Q: What does r²SCAN give for Au_Y in YAG (Y3Al5O12) (Ia-3d)?
A: The Bader charge of the Au atom in charge state +2 is 1.37 e, the Bader charge of the Au atom in charge state 0 is 1.18 e, the Bader charge of the Au atom in charge state -1 is 0.89 e and the Bader charge of the Au atom in charge state -2 is 0.47 e.